Calculated properties

- Cs2Tl2V2O7 (P3m1): r²SCAN density 5.60 g/cm³, energy above competing phases 48 meV/atom, cohesive energy 4.83 eV/atom
- BaScSiP₃ (Cmcm, orthorhombic): r²SCAN+rVV10 density 3.68 g/cm³, energy above competing phases 78 meV/atom, cohesive energy 4.74 eV/atom, states at Fermi level 0.02 per eV per atom
- Sr₂PbO₃ (Imm2, orthorhombic): r²SCAN+rVV10 density 6.92 g/cm³, cohesive energy 5.02 eV/atom
- SrZn (P6₃/mmc, hexagonal): r²SCAN density 4.03 g/cm³, cohesive energy 1.81 eV/atom, states at Fermi level 0.499 per eV per atom
- ditantalum silicide (Ta₂Si) (I4/mcm, tetragonal): r²SCAN density 13.49 g/cm³, energy above competing phases -4 meV/atom, cohesive energy 7.47 eV/atom, states at Fermi level 0.47 per eV per atom [experiment: density = 13.5 g/cm³ (C16)]
- Ag₃TeI (Pmmn, orthorhombic): r²SCAN+rVV10 density 7.29 g/cm³, energy above competing phases 4 meV/atom, cohesive energy 2.84 eV/atom
- tetragonal bismuth cobaltite: r²SCAN density 8.00 g/cm³, energy above competing phases 45 meV/atom, cohesive energy 4.37 eV/atom
- Zr2SnN (P63/mmc): r²SCAN density 7.57 g/cm³, energy above competing phases 48 meV/atom, cohesive energy 6.08 eV/atom, states at Fermi level 0.42 per eV per atom
- Pd3PbBi (P-6m2): r²SCAN+rVV10 density 12.11 g/cm³, energy above competing phases 89 meV/atom, cohesive energy 4.02 eV/atom, states at Fermi level 0.48 per eV per atom
- NbNiP₂ (Pnma, orthorhombic): r²SCAN density 6.30 g/cm³, energy above competing phases 278 meV/atom, cohesive energy 5.00 eV/atom, states at Fermi level 0.47 per eV per atom [experiment: density = 6.25 g/cm³ (orthorhombic, directly measured density)]
- Cu₃Tl₂In₂Ga₈ (I4/mmm, tetragonal): GGA-PBEsol density 7.93 g/cm³, states at Fermi level 0.34 per eV per atom
- Tl₂TeS₂ (Cmc2₁, orthorhombic): r²SCAN+rVV10 density 7.03 g/cm³, energy above competing phases 24 meV/atom, cohesive energy 2.95 eV/atom
- ReOBr2 (C2/m): optB86b-vdW density 7.13 g/cm³, energy above competing phases 101 meV/atom, states at Fermi level 0.80 per eV per atom
- Ba₃GeS₄ (R3m, rhombohedral): r²SCAN density 4.04 g/cm³, cohesive energy 4.63 eV/atom
- HfV₂ (I4₁/amd, tetragonal): r²SCAN density 9.26 g/cm³, energy above competing phases 29 meV/atom, cohesive energy 5.21 eV/atom, states at Fermi level 1.24 per eV per atom [experiment: HfV2 (Laves C15, Fd-3m): density = 9.3 g/cm³]
- Rb₂ThBr₆ (P2₁/c, monoclinic): r²SCAN+rVV10 density 4.37 g/cm³, energy above competing phases -42 meV/atom, cohesive energy 3.90 eV/atom
- AcAuBi₂ (P4/nmm, tetragonal): r²SCAN+rVV10 density 11.84 g/cm³, cohesive energy 3.90 eV/atom, states at Fermi level 0.415 per eV per atom
- rubidium hydrogen selenide (RbHSe) (R3m, rhombohedral): r²SCAN+rVV10 density 3.25 g/cm³, cohesive energy 2.78 eV/atom
- CdSnSBr₂ (Cmcm, orthorhombic): r²SCAN+rVV10 density 5.19 g/cm³, energy above competing phases -5 meV/atom, cohesive energy 3.01 eV/atom [experiment: CdSnSBr2 (orthorhombic): density = 5.227 g/cm³ (calculated from X-ray cell)]
- uranyl metavanadate (UV₂O₈) (C2/m, monoclinic): r²SCAN density 5.49 g/cm³, energy above competing phases 68 meV/atom, cohesive energy 6.13 eV/atom [experiment: UV2O8 (orthorhombic, Pnma): density = 4.43 g/cm³ (experimental density)]
- YBiTe (P4/nmm, tetragonal): r²SCAN+rVV10 density 7.97 g/cm³, energy above competing phases -13 meV/atom, cohesive energy 4.33 eV/atom, states at Fermi level 0.12 per eV per atom
- MgCrO₄·5H₂O (P1̄, triclinic): r²SCAN+rVV10 density 2.08 g/cm³, energy above competing phases -9 meV/atom, cohesive energy 4.03 eV/atom [experiment: density = 1.954 g/cm³ (triclinic)]
- Na₄CaP₂ (R3̄m, rhombohedral): r²SCAN+rVV10 density 2.07 g/cm³, energy above competing phases 62 meV/atom, cohesive energy 2.60 eV/atom
- LiBa₂LaPb₂ (P4̄m2, tetragonal): r²SCAN density 6.12 g/cm³, energy above competing phases -8 meV/atom, cohesive energy 3.25 eV/atom
- Li₂Pt₃Al₆ (P3̄m1, trigonal): GGA-PBEsol density 7.81 g/cm³, states at Fermi level 0.28 per eV per atom
- mercury(II) molybdate (HgMoO₄) (I4₁/a, tetragonal): r²SCAN density 7.68 g/cm³, energy above competing phases 33 meV/atom, cohesive energy 4.45 eV/atom
- K₂NaGaH₆ (Fm3̄m, cubic): r²SCAN density 2.25 g/cm³, energy above competing phases 50 meV/atom, cohesive energy 2.18 eV/atom
- rubidium germanium bromide (RbGeBr₃) (R3m, rhombohedral): r²SCAN+rVV10 density 3.93 g/cm³, energy above competing phases 20 meV/atom, cohesive energy 3.04 eV/atom
- Na₂ZrBr₆ (P3̄1m, trigonal): r²SCAN+rVV10 density 3.87 g/cm³, energy above competing phases 29 meV/atom, cohesive energy 3.56 eV/atom
- Ga₂TeS₂ (I4₁md, tetragonal): r²SCAN+rVV10 density 4.34 g/cm³, energy above competing phases -18 meV/atom, cohesive energy 3.63 eV/atom
- PtAlGe (Pnma, orthorhombic): GGA-PBEsol density 9.45 g/cm³, states at Fermi level 0.35 per eV per atom
- LiPdSb (F-43m): r²SCAN+rVV10 density 6.80 g/cm³, energy above competing phases 60 meV/atom, cohesive energy 3.49 eV/atom, states at Fermi level 0.45 per eV per atom